DFT results

Sr₄PdTi₃O₁₂ in P1̄
functional: DFT-r2SCAN
closest Ti–O contact distance: 1.94 Å
closest Pd–O contact distance: 1.98 Å
closest Sr–O contact distance: 2.60 Å